r²SCAN+SOC gives Ca4Ag3PdZn2 (C2) a near-Fermi-level density of states (DOS, window half-width ≈ 0.4 eV) of 0.506 states/eV per atom.